| Formula | Symmetry | System | Functional | Remark | Result |
|---|---|---|---|---|---|
| isolated Al atom on a suspended pristine 1H-TaS2 monolayer | - | - | r2SCAN+rVV10 on rev-vdW-DF2 geometries | this method missed its lab check; noisy, as this method makes the sheet falsely magnetic | E_bind at the most favourable binding site, free-atom reference, positive when bound 3.40 eV; ETS (through-sheet penetration, free atom = 0) 0.09 eV |
| interfacial Si dangling bond with two Si and one Ge neighbours at HfO2/SiO2 on Si0.75Ge0.25(001) coherently strained to Si | - | 0.4 Å into the Si0.75Ge0.25 from interface 1, the upper (001) face of Si0.75Ge0.25 against SiO2, total charge 0, reaction: Si• + H2O → Si-OH + H | RPBE | one path at one site in one model; the released atom ends up bonded, not free; an end point may not be fully relaxed; not checked against measurements | ETS − E(DB⁰) − E(H2O, gas) 1.12 eV |
| clean (0001) surface of ruthenium | - | reaction HfCpCl3 → C5H4Cl3Hf* + H* (by C-H scission; HfCpCl3 = trichloro(cyclopentadienyl)hafnium) at a full inhibitor layer of acetic acid (bound by AcOH → C2H3O2* + ½ H2; 7.6 per nm²), less one molecule per cell,, 1.57 nm² cell, gas at 10 Pa | transition-state theory on r2SCAN+rVV10 | not checked against measurements; with estimated vibrations | log10(A / s⁻¹) for the reaction from the adsorbed state at 250 °C 12.0; log10[k(250 °C)/s⁻¹] for the adsorbed precursor state reacting -0.3 |
| 4H-SiC | P63mc | B_Si-B_Si complex, 4H polytype, charge -1, spin 1/2, on the hexagonal site of Si and the hexagonal site of Si, about C1 symmetry, nucleus: C with 1 B at 1.66 Å and 3 Si at 1.89 to 1.92 Å, 3.17 Å from the atom with the most spin | DD-PBE0 on HSE06 geometries | - | ¹³C isotropic hyperfine parameter a_iso 8.43 MHz; b(¹³C) (where A∥ = a + 2b) 3.13 MHz; local spin population from Voronoi analysis 0.027 electrons |
| one Pt atom on free-standing 1L 1H-MoS2 with a 21.8°-misoriented 5-7 tilt boundary with S-S bonds | - | where it lands | r2SCAN+rVV10 | this method missed its lab check | vertical distance from the sheet midplane 1.17 Å |
| hydroxylated α-Al2O3(0001) termination with 15.3 μ-OH/nm² | - | F atom (in F5W; bonded to W) of the adsorbed product of the step O-H* + WF6 → O-WF5* + HF, coverage 0.73 per nm² | r2SCAN ΔSCF on r2SCAN+rVV10 geometries | its lab check passed, but had no case like this; the product may have lower forms; less sure, as electrons probably drifted into a level that the hole pulls down | F 1s core-electron binding energy (CEBE) from the adsorbate-free substrate's vacuum level on a scale anchored to one measured line 688.93 eV |
| monoclinic Hf0.5Zr0.5O2, space group P21/c, with Si substituted on 6.25% of the cation sublattice | - | clamped to the polar phase's (001) plane at -1% biaxial strain, in its own lowest orientation, one quasi-random Hf15Zr15Si2O64 cell | r2SCAN | not checked against measurements; the monoclinic phase is strongly distorted | shortest cell edge in the pseudocubic setting 4.984 Å; median of the three pseudocubic lattice parameters 5.267 Å; largest of the three pseudocubic cell lengths 5.393 Å |
| excess chlorine atom in a-Ti42Si8N50 | - | mean over cells | r2SCAN on a learned potential's geometries | a learned potential made the glass; too high, as those sites weren't relaxed in DFT | median energy of its other sites above the most stable 3.62 eV |